Compound & Space group & Method & Result & observed \\
\hline
Ba2S3 & I41md & DFT-PBEsol & unit cell dimension a 5.884 Å; unit-cell edge length c 15.91 Å; D$_{calc}$ 4.470 g/cm³; ⟨d$_{NN}$⟩ 2.666 Å; minimum first-shell distance around S 2.098 Å; largest S–ligand distance in the first coordination shell 3.217 Å & a = 6.112, c = 15.95 Å (single crystal, X-ray diffraction), density 4.13 g/cm³ (single crystal, X-ray density, X-ray diffraction) \\
PbHfSr$_2$O$_6$ & Amm2, #38 & DFT (LDA) & unit cell dimension a 8.246 Å; b-axis lattice constant 5.844 Å; unit-cell edge length c 5.858 Å; D$_{calc}$ 7.729 g/cm³; ⟨d$_{NN}$⟩ 2.149 Å & - \\